{"formula": "alpha-cristobalite SiO2 (101) surface carrying 4.9 × 10¹⁴ single silanols/cm²", "case": "band of the rock of CH3 bonded to Si (the lower in wavenumber of 2 such; 3 modes per cell) at the reacting site after the step O-H* + SiMe3(NC4H8) → O-SiMe2(NC4H8)* + CH4, simulation cell of 1.6 nm²", "xc": "PBEsol", "remark": "not checked against measurements; the product may have lower forms; less sure, as it couples to atoms that were held", "infrared intensity (per cell, field normal to the surface) [km/mol]": 7.5}